{"compound": "diffusion of the interstitial Cu along the Σ9 (221)[1-10] symmetric tilt grain boundary in rock-salt TiN", "method": "DFT (PBEsol)", "remark": "not checked against measurements", "segregation energy from the same defect in bulk TiN (negative if bound) [eV]": -6.48}